| formula | system | method | remark | result |
|---|---|---|---|---|
| adsorbate-free Mo(110) | Mo atom (bonded to 4 N, and to 3 Mo of the surface) of intact adsorbed Mo(NMe2)4, coverage = 0.89/nm2 | RPBE ΔSCF on r2SCAN+rVV10 geometries | not checked against measurements; partly dissociated, with a bond stretched by over 18%; less sure for a transition metal in a compound | core-level Mo 3d5/2 binding-energy shift (relative to Mo bonded to 4 N in gaseous Mo(NMe2)4, after adding the adsorbate-free surface's work function) -0.67 eV |
| adsorbate-free Au(111) | Mo atom (in ClMoO2; bonded to 2 O and Cl, and to 3 Au of the surface) of the adsorbed product of the step MoO2Cl2 → MoO2Cl* + Cl*, coverage = 0.86/nm2 | RPBE ΔSCF on r2SCAN+rVV10 geometries | not checked against measurements; the real surface's full reconstruction is left out; the product may have lower forms; less sure for a transition metal in a compound | core-level Mo 3d5/2 binding-energy shift (relative to Mo bonded to 2 O and 2 Cl in gaseous MoO2Cl2, after adding the adsorbate-free surface's work function) -4.42 eV |
| adsorbate-free Pt(111) | Mo atom (bonded to 2 O and 2 Cl, and to 2 Pt of the surface) of intact adsorbed MoO2Cl2, coverage = 0.94/nm2 | RPBE ΔSCF on r2SCAN+rVV10 geometries | not checked against measurements; partly dissociated, with a bond stretched by over 18%; less sure for a transition metal in a compound | core-level Mo 3d5/2 binding-energy shift (relative to Mo bonded to 2 O and 2 Cl in gaseous MoO2Cl2, after adding the adsorbate-free surface's work function) -3.99 eV |